First-principles data

| formula | case | theory | remark | result |
|---|---|---|---|---|
| clean (110) facet of W | reaction MoCl5 → MoCl4* + Cl* at a full inhibitor layer of benzoic acid (bound by PhCOOH → C7H5O2* + ½ H2; 2.0 per nm²), less one molecule per cell,, supercell area of 1.48 nm² | r²SCAN+rVV10 | not checked against measurements | reaction energy (from the separated reactants to the adsorbed products) -7.05 eV |
| amorphous Al2O3 with 7.2 OH per 100 Å² of surface | reaction O-H* + MoCl5 → O-MoCl4* + HCl at a full inhibitor layer of trimethoxy(phenyl)silane (bound by SiPh(OMe)3 + H* → SiC8H11O2* + CH4O; 1.8 per nm²), less one molecule per cell,, 1.11 nm² surface unit cell, gas-phase pressure of 10 Pa | transition-state theory on r²SCAN+rVV10 | not checked against measurements; one patch of a glass that a learned potential made; the slab has a lower form; with estimated vibrations | log10 of the net rate per site in s⁻¹, ignoring competing reactions (250 °C) 4.1; log10 of the net rate per site in s⁻¹, ignoring competing reactions (400 °C) 4.1; log10 of the net rate per site in s⁻¹, ignoring competing reactions (550 °C) 4.0 |
| amorphous WO3 with 4.1 OH/nm² (model of the native oxide on W) | reaction Ru(tmm)(CO)3 → Ru(tmm)(CO)2* + CO (Ru(tmm)(CO)3 = tricarbonyl(trimethylenemethane)ruthenium) at a full inhibitor layer of 3-hexyne (bound by hexyne + H* → C6H11*; 2.7 per nm²), less one molecule per cell,, supercell area of 1.46 nm² | HSE06-D3(BJ)//r²SCAN+rVV10 | not checked against measurements; from a constrained structure, not a true saddle; one patch of a glass that a learned potential made | transition-state energy (relative to the separated reactants) 1.44 eV; activation barrier (from the adsorbed state) 2.18 eV; shift of the transition-state energy by the inhibitor (inhibited less uninhibited surface, each at its best site) 0.39 eV |
| clean (111) facet of Cu | reaction Si(NCO)4 → Si(NCO)3* + NCO* at a full inhibitor layer of butanethiol (bound by BuSH → C4H9S* + ½ H2; 6.1 per nm²), less one molecule per cell,, 1.48 nm² surface unit cell, gas-phase pressure of 10 Pa | transition-state theory on optB88-vdW//r²SCAN+rVV10 | not checked against measurements; a higher saddle may lie on the way; from a constrained structure, not a true saddle; with estimated vibrations | log10 of the rate constant of the reaction from the adsorbed state in s⁻¹ (250 °C) -17.1 |
| Si-H-terminated α-cristobalite SiO2(101) (4.9 groups/nm²) | reaction Si-H* + RuO4 → Si-(RuO4·H)*, supercell area of 1.63 nm² | r²SCAN+rVV10 | not checked against measurements | reaction energy (from the separated reactants to the adsorbed products) -3.21 eV |
| amorphous Si3N4 with surface densities of 4.3 NH2 and 4.3 NH per nm² | reaction [C8H17O3P]H* + Ru(EtCp)2 → [C8H17O3P]Ru(EtCp)* + EtCpH (Ru(EtCp)2 = bis(ethylcyclopentadienyl)ruthenium) at a full inhibitor layer of octylphosphonic acid (bound by OctPO3H2 + NH2* → PC8H18O3* + NH3; 4.3 per nm²), less one molecule per cell,, 1.16 nm² surface unit cell, gas-phase pressure of 10 Pa | transition-state theory on HSE06-D3(BJ)//r²SCAN+rVV10 | not checked against measurements; its edge-sharing tetrahedra may be unusually reactive; one patch of a glass that a learned potential made; the reference layer relaxed to a lower form; the separated products may be too high; the slab has a lower form; with estimated vibrations | Arrhenius activation energy of desorption of the gaseous product (250 °C) 1.59 eV; log10 of the rate constant of desorption of the gaseous product in s⁻¹ (250 °C) 3.3 |
| clean TiN(100) | reaction RuCpEt(CO)2 → C9H9O2Ru* + H* (by C-H scission, with the H going to the surface's N; RuCpEt(CO)2 = dicarbonyl(cyclopentadienyl)(ethyl)ruthenium), supercell area of 1.16 nm² | rev-vdW-DF2//r²SCAN+rVV10 | not checked against measurements | reaction energy (from the separated reactants to the adsorbed products) -0.16 eV |
| wurtzite CoO(0001) with 5.7 bridging OH per nm² (a model of cobalt's native oxide) | reaction O-[C3H9Si]* + HfCl4 → O-HfCl3* + [C3H9Si]Cl at a full inhibitor layer of (dimethylamino)trimethylsilane (bound by SiMe3(NMe2) + H* → SiC3H9* + C2H7N; 2.8 per nm²), 1.40 nm² cell, gas at 10 Pa | transition-state theory on r²SCAN+rVV10 | not checked against measurements; other bonds change too; with estimated vibrations | log10 of the net rate per site in s⁻¹, ignoring competing reactions (150 °C) -11.7; log10 of the net rate per site in s⁻¹, ignoring competing reactions (250 °C) -10.0; log10 of the net rate per site in s⁻¹, ignoring competing reactions (350 °C) -8.8 |
| clean (0001) facet of Co | reaction C2H5O* → C2H4O + H* at a full inhibitor layer of ethanol (bound by EtOH → C2H5O* + ½ H2; 5.4 per nm²), supercell area of 1.47 nm² | RPBE//r²SCAN+rVV10 | r2SCAN+rVV10 missed its lab check on layers' densities and losses | activation barrier 1.14 eV; reaction energy (to the adsorbed products) 0.88 eV; reaction energy (to the separated products) -0.15 eV; desorption energy of the gaseous product -1.03 eV |
| H-passivated Si(110) with a single H bonded to every outermost Si atom | reaction Si-H* + HfCp(NMe2)3 → Si-Hf(NMe2)3* + CpH (HfCp(NMe2)3 = (cyclopentadienyl)tris(dimethylamido)hafnium), 1.25 nm² surface unit cell, gas-phase pressure of 10 Pa | transition-state theory on r²SCAN+rVV10 | this method missed its lab check on sticking probabilities; with estimated vibrations | log10 of the prefactor of the reaction from the adsorbed state in s⁻¹ (250 °C) 12.4; log10 of the rate constant of the reaction from the adsorbed state in s⁻¹ (250 °C) -10.2 |
| AlN(0001), with NH2 on three in four of the top Al atoms and NH3 on the rest, carrying the product of Ru(chd)(CO)3 → Ru(chd)(CO)2* + CO | reaction Ru(chd)(CO)2* + H2 → Ru(chd)(CO)(H2)* + CO (with further changes of bonds), supercell area of 1.00 nm² | HSE06-D3(BJ)//r²SCAN+rVV10 | not checked against measurements; a higher saddle may lie on the way; other bonds change too; the ligand could probably leave far faster unaided; the polar slab has an unscreened field; the reference surface relaxed to a lower form; the saddle may be that of another motion; the surface rearranged as it relaxed | largest barrier from a minimum on the path itself 2.32 eV |
| amorphous HfO2 with 6.7 OH per 100 Å² of surface | reaction O-H* + Hf(NO3)4 → O-Hf(NO3)3* + HNO3 at a full inhibitor layer of (dimethylamino)trimethylsilane (bound by SiMe3(NMe2) + H* → SiC3H9* + C2H7N; 2.5 per nm²), less one molecule per cell,, supercell area of 1.19 nm² | rev-vdW-DF2//r²SCAN+rVV10 | not checked against measurements; one patch of a glass that a learned potential made | reaction energy (from the separated reactants to the separated products) -1.06 eV |